Simulation summary

| compound | symmetry | system | method | remark | result | measured |
|---|---|---|---|---|---|---|
| C16 Al2Cu | - | Ga(Al) center, on 1 of 16 sublattice sites | DFT-PBE | - | lattice constant a 6.069 Å; lattice constant c 4.896 Å; mean distance from the doped site to its 15 nearest neighbours 2.964 Å; change in volume per atom 0.282 % | - |
| Sc6InGaAl4N12 | P-1, no. 2 | - | DFT-PBEsol | - | density 4.939 g/cm³; mean distance to the nearest neighbour 2.113 Å; lattice constant a 6.179 Å; lattice constant b 6.834 Å; lattice constant c 6.844 Å; mean distance from In to its 6 nearest neighbours 2.229 Å | - |
| GeSb2STe3 | R3m | - | DFT (LDA) | - | elastic constant C44 38.78 GPa; Poisson's ratio (Hill average) 0.243 | - |
| Ge3C | P3m1 | (11-20) surface, 3.6 Å film | DFT-PBE | - | surface energy 0.3 J/m2 | - |
| Mg6HgSn | P4/mmm | neutral Hg vacancy, 32-atom cell | DFT (r2SCAN) | - | density of states within about 0.4 eV of the Fermi level 0.364 states/eV per atom | - |
| TaSnS2Se2 | Pm, no. 6 | 2D form, layer number N = 1 | PBE+D3(BJ) | - | cleavage energy 0.4 J/m2 | - |
| B31 manganese monophosphide | - | (001) surface plane, d_slab = 11.7 Å | rVV10 | - | density of states within about 0.2 eV of the Fermi level 0.581 states/eV per atom; spin polarisation near the Fermi level -33.94 %; largest spin moment on one atom 2.241 μB | - |
| 2H-BaMnO3 | P63/mmc | (11-20) surface, 11.5 Å film | DFT-PBEsol | not the ground state | net magnetic moment 0.6 μB/atom | - |
| bcc elemental iron | Im-3m, no. 229 | (111) surface plane, d_slab = 12.1 Å | DFT-PBE | doubtful: it includes the strain energy of another functional's geometry | surface energy 2.8 J/m2 | Fe (Im-3m): mean surface energy 2 J/m² |
| tungsten sulfide selenide (WSeS) | P-1, no. 2 | Bi(Se) center (site 1 of 2), on 1 of 8 sublattice sites | DFT-PBEsol | doubtful: the moment doesn't fit the electron count, so bands are partly filled on this k-mesh | net spin moment of the cell 0.776 μB; largest spin moment on one atom 0.248 μB | - |
| InAl3P2Sb2 | Pmm2, no. 25 | - | PET-MAD-S 1.6 (machine-learned potential) | - | bulk modulus 60 GPa | - |
| MgScPtSi | P63mc | (10-10) surface, 11.2 Å film | PW91 | doubtful: it includes the strain energy of another functional's geometry | surface energy 1.3 J/m2 | - |